First-principles data

compound  space group  system  theory  remark  result
scandium sesquiselenide (Sc$_{2}$Se$_{3}$)  P2$_{1}$/m  (010) face, thickness t = 7.6 Å  HSE06 hybrid DFT  -  IP 6.47 eV
Ba$_{6}$IrPt$_{2}$  R-3  Co substituting for Ir, substituted fraction x = 1/4  HSE06 hybrid DFT  -  energy of substitution 2.43 eV
RuNbO$_{4}$  P-42$_{1}$m  (100) face, thickness t = 9.6 Å  HSE06 hybrid DFT  doubtful  CBM depth below vacuum 6.21 eV
Ca$_{3}$Al$_{2}$Ge$_{4}$  C2/m  (110) face, thickness t = 11.5 Å  r2SCAN meta-GGA  -  E$_{vac}$ − E$_{F}$ 3.45 eV
W3Al8  C2/m  (100) surface, 13.4 Å film  DFT-LDA  -  E$_{surf}$ 2.56 J m-2
dimagnesium tricarbide (Mg$_{2}$C$_{3}$)  C2/m  (100) face, thickness t = 9.3 Å  r2SCAN+D3(BJ)  -  CBM depth below vacuum 3.02 eV
CoSb2O3Br2  -  Pb substituting for Sb in a sheet, 25% Pb  r2SCAN meta-GGA  not the ground state  total spin magnetic moment of the cell 7 μ_B; maximum local spin moment 2.773 μ_B
Co$_{2}$Ge$_{3}$O$_{8}$  C2/m  (110) face, thickness t = 14.7 Å  HSE06 hybrid DFT  -  E$_{surf}$ 1.14 J m-2
CaYAgS$_{3}$  C2/m  P substituting for S (next to 4 Ag and 2 Y), substituted fraction x = 1/18  HSE06 hybrid DFT  -  energy of substitution 1.98 eV
La$_{8}$GeP$_{3}$Te$_{4}$  R-3m  I substituting for Te (site 1 of 2), substituted fraction x = 1/8  r2SCAN meta-GGA  -  energy of substitution 0.72 eV
In$_{4}$N$_{2}$PSb  Cm  -  DFT (PBEsol)  -  V/N 21.7 Å^3/atom
Cu6Al  R-3m  (11-20) surface, 5.2 Å film  DFT (PBEsol)  -  density of electronic states g(E) within roughly 0.2 eV on either side of the Fermi level 0.388 states/eV per atom
Zr$_{3}$C$_{2}$O  C2/m  (010) face, thickness t = 14.7 Å  BEEF-vdW  -  calculated band gap 0.00 eV
Au$_{5}$Sn$_{4}$  I4/m  (001) face, thickness t = 6.1 Å  DFT (PBEsol)  doubtful: the k-mesh, or the interpolation on it, may be too coarse  E$_{vac}$ − E$_{F}$ 4.64 eV
Y$_{3}$Ag$_{3}$Ga$_{8}$  C2/m  Lu substituting for Y (17-fold site), substituted fraction x = 1/6  DFT (PBEsol)  -  energy of substitution 0.37 eV
MnAl$_{4}$  I4/m  (110) face, thickness t = 4.4 Å  DFT (PBEsol)  -  magnetic moment per atom 0.49 μB per atom